Calculated properties

1. triclinic WO3 in P-1, Ta on W's site, site 2i at 0.25 0.53 0.72: r2SCAN with HSE06 band edges unpaired electrons (charge +2) 1, unpaired electrons (charge +1) 0.00, unpaired electrons (charge -1) 0.00
2. SrZnAsF in P4/nmm, carbon-on-arsenic substitution (C(As)): r2SCAN with HSE06 band edges (remark: further charges may be stable) unpaired electrons (charge 0) 1, unpaired electrons (charge -1) 0.00
3. ordered MgBr0.5Cl1.5 in R-3m, selenium-on-bromine substitution (Se(Br)): r2SCAN+rVV10 with HSE06 band edges (remark: further charges may be stable) unpaired electrons (charge +3) 0.00, unpaired electrons (charge +1) 0.00, unpaired electrons (charge 0) 1, unpaired electrons (charge -1) 0.00
4. MgB2C2 in Cmce, C on B's site, site 8e at 0.25 0.09 0.25: r2SCAN with HSE06 band edges unpaired electrons (charge +1) 0.00, unpaired electrons (charge 0) 1
5. SrGa2O4 in P21/c, Li on Sr's site, site 4e at 0.22 0.61 0.23: r2SCAN with HSE06 band edges (remark: further charges may be stable) unpaired electrons (charge 0) 1, unpaired electrons (charge -1) 0.00
6. SrAl2S4 in Fddd, manganese-on-aluminum substitution (Mn(Al)), Wyckoff position 32h (0.08, 0.3, 0.25): r2SCAN with HSE06 band edges (remark: further charges may be stable) unpaired electrons (charge +1) 3, unpaired electrons (charge 0) 4, unpaired electrons (charge -1) 5
7. B-Nb2O5 in C2/c, N on O's site, site 8f at 0.11 0.45 0.97: r2SCAN with HSE06 band edges unpaired electrons (charge +3) 0.00, unpaired electrons (charge +2) 1, unpaired electrons (charge +1) 0.00, unpaired electrons (charge -1) 0.00
8. GaAlO3 in Pna21, chromium-on-gallium substitution (Cr(Ga)), 4a position with (x, y, z) = (0.18, 0.15, 0): r2SCAN with HSE06 band edges unpaired electrons (charge +3) 0.00, unpaired electrons (charge +2) 1, unpaired electrons (charge +1) 2, unpaired electrons (charge 0) 3, unpaired electrons (charge -1) 4
9. Ag6W3O8(TeO3)4 in C2/c, interstitial tungsten (W(i)): r2SCAN with HSE06 band edges unpaired electrons (charge +6) 0.00, unpaired electrons (charge +2) 0.00, unpaired electrons (charge +1) 1, unpaired electrons (charge 0) 0.00
10. C-type Sc2O3, interstitial molybdenum atom (Mo(i)): r2SCAN with HSE06 band edges (remark: further charges may be stable) unpaired electrons (charge +6) 0.00, unpaired electrons (charge +5) 1, unpaired electrons (charge +4) 2, unpaired electrons (charge +3) 3, unpaired electrons (charge +1) 1, unpaired electrons (charge 0) 0.00
11. RbZn(HSeO3)2Cl in P2/c, fluorine-on-oxygen substitution (F(O)), at (x, y, z) = (0.03, 0.22, 0.93), Wyckoff 4g: r2SCAN with HSE06 band edges unpaired electrons (charge +1) 0.00, unpaired electrons (charge 0) 1, unpaired electrons (charge -1) 0.00
12. aragonite CaCO3 in Pnma, Li on Ca's site: r2SCAN with HSE06 band edges (remark: further charges may be stable) unpaired electrons (charge 0) 1, unpaired electrons (charge -1) 0.00
13. Al5C3N in P63mc, interstitial nitrogen (N(i)): r2SCAN with HSE06 band edges (remark: further charges may be stable) unpaired electrons (charge 0) 1, unpaired electrons (charge -1) 0.00
14. cubic Zn2Ti3O8, lithium-on-zinc substitution (Li(Zn)): r2SCAN with HSE06 band edges unpaired electrons (charge +2) 1, unpaired electrons (charge +1) 0.00, unpaired electrons (charge -1) 0.00
15. BaTiO3 in Amm2, chlorine-on-oxygen substitution (Cl(O)), Wyckoff position 4e at (0.5, 0.24, 0.27): r2SCAN with HSE06 band edges (remark: further charges may be stable; By its imaginary polar vibration the perfect crystal would distort at 0 K, and these numbers are for the undistorted form) unpaired electrons (charge +1) 0.00, unpaired electrons (charge 0) 1
16. Y3Au3Bi4 in I-43d, vacant yttrium site (Va(Y)): r2SCAN+rVV10 with HSE06 band edges (remark: further charges may be stable) unpaired electrons (charge 0) 1, unpaired electrons (charge -1) 0.00, unpaired electrons (charge -3) 0.00